DFT results

Crystal & Symmetry & Case & Method & Remark & Result \\
\hline
PtNaRbAs$_2$ & Cmcm & Se$_{As}$ defect, substituted fraction x = 1/16 & DFT-HSE06 & - & substitution energy 0.1 eV \\
Ti$_4$HfC$_5$ & I4/m & neutral V$_{C}$ defect (next to 1 Hf and 5 Ti), 40-atom cell, chemical potentials of the pure elements & DFT-PBEsol & - & formation energy 0.7 eV \\
CuClI & P$\bar{1}$ & (100) facet, 16.2 Å thick film & MS-PBEl & - & work function 6.0 eV \\
Rh$_3$CoTe$_4$Br$_4$ & R3m & - & DFT-HSE06 & doubtful: it includes the strain energy of another functional's geometry & formation energy -0.6 eV/atom \\
Ba$_6$Na$_{16}$N & Im$\bar{3}$m & - & r2SCAN+D4 & - & density of states within about 0.4 eV of the Fermi level 0.741 states/eV per atom \\
MnSn & P6/mmm & (10-11) surface, 10.6 Å film & DFT-PBEsol & - & surface energy 1.6 J/m2 \\
In$_6$Ti$_5$ & C2/m & vanadium at the Ti position (site 2 of 3), substituted fraction x = 1/15 & DFT-HSE06 & - & substitution energy -1.3 eV \\
CoCrS2Br2 & P21/m & sheet, 2 layers & rev-vdW-DF2 & doubtful & cleavage energy 0.3 J/m2 \\
CoFeTi$_2$Sb$_2$ & P$\bar{4}$m2 & neutral Fe$_{Sb}$ defect, 24-atom supercell & DFT-PBEsol & - & density of states within about 0.4 eV of the Fermi level 0.782 states/eV per atom; net spin moment of the cell 0.000 μB; largest spin moment on one atom 0.000 μB \\
In6AsP5 & P31m & - & DFT-r2SCAN & - & formation energy -0.4 eV/atom \\
CuSbSe & Pmn2$_1$ & (100) facet, 5.7 Å thick film & vdW-DF-cx & - & work function 4.6 eV \\
NdNaSe$_2$ & R$\bar{3}$m & (11$\bar{2}$0) facet, 4.2 Å thick film & DFT-PBEsol & - & calculated band gap 0.3 eV \\
ZnMn$_2$V & P4/mmm & - & DFT-PBEsol & doubtful & lowest optical phonon at the zone centre (negative if imaginary) 192.4 cm⁻¹ \\
Au$_7$Pd$_3$ & C2/m & neutral Au$_{Pd}$ defect (next to 10 Au and 2 Pd), Au-rich limit, 30-atom supercell & DFT-HSE06 & doubtful: it includes the strain energy of another functional's geometry & formation energy -0.1 eV \\
Cr$_2$CaSrO$_8$ & I$\bar{4}$m2 & neutral V$_{Cr}$ defect (site 2 of 2), 36-atom supercell & optPBE-vdW & - & net spin moment of the cell 5.997 μB; largest spin moment on one atom 1.213 μB \\
Ag$_3$Sc$_3$Mg$_2$ & C2/m & neutral V$_{Sc}$ defect (next to 8 Ag and 6 Sc), 32-atom cell, chemical potentials of the pure elements & DFT-HSE06 & doubtful: it includes the strain energy of another functional's geometry & formation energy 1.8 eV \\